At the transition-state theory with Eckart tunneling on r²SCAN-D4//ωB97X-D3(BJ) level, the vapor-phase conversion of CoH(PF<sub>3</sub>)<sub>3</sub> into CoH(SiH<sub>2</sub>Cl)Cl(PF<sub>3</sub>)<sub>3</sub> via SiH<sub>2</sub>Cl<sub>2</sub> oxidative addition (remark: the same calculation in ωB97M-V missed its lab check on rates; overstated, as the saddle lies below the reactants; may be far slower at low pressure) shows a common logarithm of the high-pressure limiting rate coefficient in cm³ molecule⁻¹ s⁻¹ at 100 °C of -13.1, a common logarithm of the high-pressure limiting rate coefficient in cm³ molecule⁻¹ s⁻¹ at 200 °C of -13.8, a common logarithm of the high-pressure limiting rate coefficient in cm³ molecule⁻¹ s⁻¹ at 300 °C of -14.2 and a common logarithm of the high-pressure limiting rate coefficient in cm³ molecule⁻¹ s⁻¹ at 400 °C of -14.5.